Computed values

With r2SCAN+U fit to orders, mean field, we obtain for MnSmO3 (Pnma) a TC^MFA (total-energy mapping) of 210 K.